DFT results

| compound | space group | system | theory | remark | formation enthalpy [eV] |
|---|---|---|---|---|---|
| Sc2InN | Cmcm | neutral Sc vacancy (4-fold site), 32-atom cell, from the pure elements | HSE | doubtful: it includes the strain energy of another functional's geometry | 3.04 |